We ran DFT (r2SCAN) on PtCoNi in #156 and found that its density of states within about 0.2 eV of the Fermi level is 0.981 states/eV per atom, its spin polarisation near the Fermi level is -66.07 % and its largest spin moment on one atom is 2.109 μB.

When VTa$_2$Se$_4$ in #12 is calculated with DFT (r2SCAN), the density of states within about 0.2 eV of the Fermi level is 0.392 states/eV per atom, the spin polarisation near the Fermi level is 38.77 % and the largest spin moment on one atom is 2.245 μB.

We ran DFT (PBEsol) on Hf$_2$TaV$_3$C$_4$ in #164 and found that its density of states within about 0.2 eV of the Fermi level is 0.499 states/eV per atom, its spin polarisation near the Fermi level is 15.86 % and its largest spin moment on one atom is 0.640 μB.

When YCu$_2$AlIn in #107 (at p = 5 GPa) is calculated with DFT (r2SCAN), the density of states within about 0.2 eV of the Fermi level is 0.484 states/eV per atom.

We ran DFT (r2SCAN) on MnTe in #194 (-2% (0001) biaxial strain) and found that its density of states within about 0.2 eV of the Fermi level is 0.047 states/eV per atom and its largest spin moment on one atom is 4.096 μB. Experimentally, unstrained MnTe (NiAs type, P63/mmc) has an ordered moment of 5 μB (for Mn).

We ran hybrid DFT (HSE06) on IrCu2Al4 in Cmmm (at 4.5 GPa) and found that its density of states within about 0.2 eV of the Fermi level is 0.191 states/eV per atom.

We ran DFT (r2SCAN) on SrCuS$_2$ in #63 and found that its density of states within about 0.2 eV of the Fermi level is 0.143 states/eV per atom.

When LiAu$_2$Al in #225 is calculated with TM, the density of states within about 0.2 eV of the Fermi level is 0.248 states/eV per atom and the mean Fermi velocity is 12.81 10⁵ m/s.

When TlGeTe$_3$ in #11 is calculated with OFR2 (remark: doubtful: the cell's symmetry or starting geometry may have kept it from a lower structure), the density of states within about 0.2 eV of the Fermi level is 0.383 states/eV per atom.

When TaWRuNi$_5$ in #38 is calculated with r2SCAN+rVV10, the density of states within about 0.2 eV of the Fermi level is 0.621 states/eV per atom.

When Ge$_3$SnC$_6$ in #160 is calculated with GFN1-xTB (tight binding), the density of states within about 0.2 eV of the Fermi level is 0.130 states/eV per atom.

When VPt$_2$S$_6$ in #164 is calculated with rev-vdW-DF2+SOC, the density of states within about 0.2 eV of the Fermi level is 0.290 states/eV per atom, the largest spin moment on one atom is 1.206 μB and the largest orbital moment on one atom, in size is 0.024 μB.

We ran DFT (r2SCAN) on hcp Sn in P63/mmc and found that its density of states within about 0.2 eV of the Fermi level is 0.476 states/eV per atom, its mean Fermi velocity is 13.36 10⁵ m/s and its energy relative to the diamond structure is 239.9 meV/atom.

When TaV$_2$ in #65 is calculated with DFT (r2SCAN), the density of states within about 0.2 eV of the Fermi level is 1.506 states/eV per atom.

When Ti$_4$MoCu$_3$ in #123 (uniaxial [100] strain of -2.4%) is calculated with SCAN+rVV10, the density of states within about 0.2 eV of the Fermi level is 0.799 states/eV per atom, the spin polarisation near the Fermi level is 4.37 % and the largest spin moment on one atom is 0.726 μB.

When In$_2$Al$_2$NAs$_3$ in #38 (under +6.75% shear between [100] and [001]) is calculated with WC (remark: doubtful: the average over energy may be far from the value at the Fermi level itself, and can even change the other way), the density of states within about 0.2 eV of the Fermi level is 0.140 states/eV per atom.

We ran DFT (r2SCAN) on Zr$_2$C in #164 and found that its density of states within about 0.2 eV of the Fermi level is 0.608 states/eV per atom and its mean Fermi velocity is 3.267 10⁵ m/s.

We ran DFT (PBEsol) on Fe2MnPd in Fm-3m (at 10 GPa) (remark: doubtful) and found that its density of states within about 0.2 eV of the Fermi level is 1.643 states/eV per atom and its spin polarisation near the Fermi level is -13.53 %.

When W2CoNiSi2 in R-3m is calculated with DFT (r2SCAN), the density of states within about 0.2 eV of the Fermi level is 0.685 states/eV per atom.

We ran DFT (PBEsol) on Cd4SnO5 in I4/mmm and found that its density of states within about 0.2 eV of the Fermi level is 0.085 states/eV per atom.

When LaPdSi2 in Cmcm is calculated with hybrid DFT (HSE06) (remark: doubtful: the k-mesh, or the interpolation on it, may be too coarse), the density of states within about 0.2 eV of the Fermi level is 0.335 states/eV per atom.

We ran DFT-LDA on Zn$_2$Fe$_3$Ge in #166 (120° spin structure) and found that its density of states within about 0.2 eV of the Fermi level is 1.140 states/eV per atom, its largest spin moment on one atom is 1.439 μB and its energy relative to the parallel start is 172.9 meV per Fe atom.

When Ba$_4$O$_3$ in #166 (at p = 1 GPa) is calculated with DFT (PBEsol), the density of states within about 0.2 eV of the Fermi level is 0.363 states/eV per atom.

We ran DFT (r2SCAN) on Zr$_3$NbMn$_4$ in #47 and found that its density of states within about 0.2 eV of the Fermi level is 0.856 states/eV per atom, its spin polarisation near the Fermi level is -67.19 % and its largest spin moment on one atom is 0.929 μB.

When CaAuGa$_6$ in #123 (at p = 15 GPa) is calculated with vdW-DF3-opt2, the density of states within about 0.2 eV of the Fermi level is 0.200 states/eV per atom.

When La2Rh in R-3m is calculated with vdW-DF-C09, the density of states within about 0.2 eV of the Fermi level is 1.038 states/eV per atom and the mean Fermi velocity is 3.843 10⁵ m/s.

We ran MVS on CoPd5 in P-6m2 (+1.6% biaxial strain in the (0001) plane, other dimensions held) and found that its density of states within about 0.2 eV of the Fermi level is 1.153 states/eV per atom, its spin polarisation near the Fermi level is -73.39 % and its largest spin moment on one atom is 2.270 μB.

When ZrVS3Se in Pm is calculated with optB88-vdW+SOC, the density of states within about 0.2 eV of the Fermi level is 0.523 states/eV per atom, the largest spin moment on one atom is 1.100 μB and the largest orbital moment on one atom, in size is 0.029 μB.

We ran DFT (r2SCAN) on hcp Ru in P63/mmc (+1.6% biaxial strain in the (0001) plane) and found that its density of states within about 0.2 eV of the Fermi level is 0.788 states/eV per atom, its mean Fermi velocity is 6.912 10⁵ m/s, its energy relative to the unstrained cell is 13.43 meV/atom and its mean in-plane stress, positive in tension is 9.925 GPa.

When PdNb2Se6 in C2/m (-0.5% biaxial strain in the (100) plane) is calculated with DFT (r2SCAN), the density of states within about 0.2 eV of the Fermi level is 0.152 states/eV per atom.

We ran DFT-LDA on Rh$_3$Ni$_2$Cu in #156 and found that its density of states within about 0.2 eV of the Fermi level is 1.624 states/eV per atom, its spin polarisation near the Fermi level is -10.11 % and its largest spin moment on one atom is 0.606 μB.

We ran hybrid DFT (HSE06) on LaCoAuGa$_2$ in #129 and found that its density of states within about 0.2 eV of the Fermi level is 0.577 states/eV per atom.